r²SCAN+rVV10 gives trigonal MoW2Se3Te3 [No. 156] a lattice constant a of 3.426 angstrom, a length of lattice vector c of 20.63 angstrom, a mass density of 8.578 g/cm³, a nearest-neighbor distance averaged over all atoms of 2.631 angstrom, a shortest center-to-vertex distance in the Te coordination polyhedron of 2.725 angstrom and a longest Te bond length in the first coordination shell of 2.750 angstrom.
vdW-DF-cx gives tetragonal TiNbSb [No. 129] (remark: without LO-TO splitting) a highest-frequency Γ mode without LO–TO splitting of 276 cm^-1.
r²SCAN+rVV10 gives trigonal Ca2TeCl2 [No. 164] an atomic volume of 27.8 Å³/atom.
HSE06 predicts that cubic LaFe3O4 [No. 223] has a formation enthalpy of -1.83 eV per atom.